* AuCu$_3$ (I4/mmm, tetragonal), +1.5% uniaxial deformation along [001]: DFT-r2SCAN lattice parameter a 3.720 Å, unit-cell edge length c 7.581 Å, ρ 12.27 g/cm³, nearest-neighbor distance averaged over all atoms 2.630 Å, shortest center-to-vertex distance in the Cu coordination polyhedron 2.630 Å, longest Cu–neighbour distance in the first coordination sphere 2.655 Å
* ScNi2 (Fd-3m), at 5 GPa: AM05 N(E) within ~0.2 eV of E$_F$ 0.675 states/eV per atom
* K2LiAg3V2O8 (P-4), -1% biaxial strain in the (001) plane: mBJ calculated direct band gap 2.378 eV
* Zn2Bi2O7 (C2/m): LAK (remark: doubtful: it includes the strain energy of another functional's geometry) E$_f$ -1.05 eV atom⁻¹
* Cu7In (Fm-3m): DFT-HSE06 N(E) within ~0.2 eV of E$_F$ 0.172 states/eV per atom
* MgCd$_2$HgS$_4$ (P3m1, trigonal): DFT-HSE06 volume per atom 24.9 A^3/atom
* YNiS$_3$ (Pnma, orthorhombic): DFT-PBEsol E$_f$ -1.19 eV atom⁻¹
* CdSe (R3m): Stillinger-Weber (force field) C$_{44}$ 28.93 GPa, VRH Poisson's ratio 0.255, aggregate compressional wave velocity V$_P$ 4.073 km/s, transverse sound velocity v$_t$ of the polycrystalline aggregate 2.334 km/s, Debye characteristic temperature from elastic data 255.2 K; vs experiment: CdSe (P63mc): Poisson's ratio = 0.37, longitudinal speed of sound = 3.57 km/s (single crystal, low temperature, resonant Brillouin scattering), transverse speed of sound = 1.59 km/s, Debye temperature = 181 K
* CuMnO$_2$ (P$\bar{1}$, triclinic), (001) biaxial strain, ε = -1%: DFT-PBEsol electron effective mass m* 0.83 m₀
* SrVB$_4$ (P6/mmm, hexagonal): DFT-r2SCAN volume per atom 10.4 A^3/atom
* Ta$_{12}$Os$_3$Ir (I4/mmm, tetragonal): MACE-MPA-0 (machine-learned potential) minimum optical phonon frequency ω$_{min}$ at the Γ point (imaginary modes negative) 72.28 cm^-1
* Sc$_3$As$_4$ (I$\bar{4}$3d, cubic): DFT-PBEsol calculated VBM–CBM gap 0.00 eV
* P3Te2S2 (C2/m): PET-MAD-S 1.6 (machine-learned potential) bulk modulus B 20 GPa
* In$_4$Al$_2$P$_5$As (P3m1, trigonal), (0001) biaxial strain, ε = +1.6%: DFT-HSE06 out-of-plane strain normal to (0001) -0.847 %
* Fe$_2$CoPd$_3$Ni$_2$ (R3m, rhombohedral), P = 1.5 GPa: EAM (force field) volume per atom 12.7 A^3/atom
* Mg$_4$CdZnS$_6$ (P2/m, monoclinic), P = 8 GPa: DFT-PBEsol volume per atom 16.2 A^3/atom
* CrTi$_2$NbN$_4$ (I$\bar{4}$m2, tetragonal): PET-OMat-S (machine-learned potential) (remark: without LO-TO splitting) highest phonon wavenumber at q = 0 (without LO–TO splitting) 572 cm^-1
* Ag$_2$SnCl$_6$ (R$\bar{3}$, rhombohedral), (0001) biaxial strain, ε = -3%: r2SCAN+D3(BJ) energy relative to the unstrained structure 9.903 meV atom⁻¹, half-trace of the in-plane stress tensor (compression negative) -2.179 GPa
* ZnBe$_4$SeTe$_4$ (Imm2, orthorhombic): PET-OMat-S (machine-learned potential) volume per atom 22.9 A^3/atom
* Fe5RuPd4 (Cmmm), -3% biaxial strain in the (100) plane: PBEsol+DMFT calculated VBM–CBM gap 0.00 eV
* Pb6SiO8 (F-43m): DFT-PBEsol E$_f$ -1.50 eV atom⁻¹
* HfTiSe$_2$Te$_2$ (Cm, monoclinic): r2SCAN+D3(BJ) N(E) within ~0.2 eV of E$_F$ 0.222 states/eV per atom, G$_{VRH}$ 20.77 GPa, Hill Young's modulus E$_H$ 50.72 GPa, VRH Poisson's ratio 0.221
* C$_{10}$H$_9$BrClNO$_2$ (P2$_1$, monoclinic), P = 2 GPa: rVV10 (remark: doubtful) directionally averaged hole effective mass (harmonic mean) 3.081 m₀
* WSnPtS$_6$ (P3m1, trigonal), keeping the VSnPtS$_6$ lattice: rev-vdW-DF2 N(E) within ~0.2 eV of E$_F$ 0.194 states/eV per atom
* Al$_2$Se$_3$S$_2$ (Cm, monoclinic), +2% uniaxial deformation along [010]: DFT-HSE06 lattice parameter a 10.37 Å, cell parameter along the b axis 6.349 Å, unit-cell edge length c 7.301 Å, ρ 3.440 g/cm³, nearest-neighbor distance averaged over all atoms 2.338 Å, shortest center-to-vertex distance in the Se coordination polyhedron 2.452 Å
* CrIBr$_2$ (C2, monoclinic), AFM stacking of FM (001) layers: HSE12 magnetization M 0.00 μB per atom
* ordered InP$_{0.5}$As$_{0.5}$ (P$\bar{3}$m1, trigonal), ordering with P$\bar{3}$m1 symmetry, 12% of pairs unlike: DFT-HSE06 N(E) within ~0.4 eV of E$_F$ 0.257 states/eV per atom
* RbCo$_3$O$_6$ (C2/m, monoclinic), (010) biaxial strain, ε = -2%: DFT-HSE06 (remark: doubtful: the run may have ended in a false, metastable or unconverged electronic or spin state) largest atomic spin magnetic moment 1.014 μ_B
* TiCu$_3$Al$_2$ (P6$_3$/mmc, hexagonal): GAM calculated VBM–CBM gap 0.00 eV
* Lu$_2$Hf$_2$O$_7$ (C2/m, monoclinic): MGGAC electron effective mass m* 0.47 m₀
* Cd$_3$HgZn$_4$Se$_8$ (R3m, rhombohedral), P = 3 GPa: DFT-r2SCAN lattice parameter a 4.092 Å, unit-cell edge length c 81.46 Å, ρ 6.035 g/cm³, nearest-neighbor distance averaged over all atoms 2.477 Å, shortest center-to-vertex distance in the Cd coordination polyhedron 2.582 Å, longest Cd–neighbour distance in the first coordination sphere 2.605 Å
* C$_{20}$H$_{14}$N$_2$O$_2$ (P$\bar{1}$, triclinic): SOGGA11 (remark: doubtful: it includes the strain energy of another functional's geometry) E$_f$ -0.03 eV atom⁻¹